Computed values

With MS-B86bl, we obtain for Sc₃NiC₄ (100) in Immm (8.5 Å thick film) a density of states within about 0.2 eV of the Fermi energy of 0.415 states/eV per atom.

With r2SCAN, we obtain for Y₂Pt₃PdGa₂ in P3m1 a lattice constant a of 4.349 Å and a c of 9.106 Å.

Calculations on K₂NbCl₂Br₄ (001) in C2/m (5.9 Å thick film) with r2SCAN yield an electron work function of 4.2 eV.

With PBEsol+DMFT, we obtain for a neutral V_Si center in CaRuFeSi₂ in I4̄m2 (25 atoms per supercell) a largest paramagnetic-state d-shell local moment at long times of 1.991 μ_B and a maximum instantaneous local moment of a d shell of 2.390 μ_B.